Simulation summary

With PBEsol ΔSCF on r2SCAN+rVV10 geometries, we obtain for a surface Hf atom (bonded to 6 O, and to O of the adsorbate; 3.2 Å below the adsorbate-free surface's top heavy atom) beside intact adsorbed EtCOOH on amorphous HfO2 with 6.7 OH groups/nm² (surface coverage 0.84 nm⁻²) (remark: its lab check passed, but had no case like this; one small patch, and a learned potential made the glass; its calibration, in a metal, may not carry over; less sure for a transition metal in a compound) a core-level Hf 4f7/2 binding energy (from the vacuum level of the adsorbate-free surface, calibrated to one measured line) of 20.55 eV.